Computed values

monoclinic Ga3In5S3Se5 [Pm] by SevenNet-0+D3(BJ) (machine-learned potential) -> bulk modulus 33 GPa
hexagonal GaInLa [P-6m2] by PBE+D4 -> density of states within about 0.2 eV of the Fermi level 0.554 states/eV per atom, mean Fermi velocity 4.959 10⁵ m/s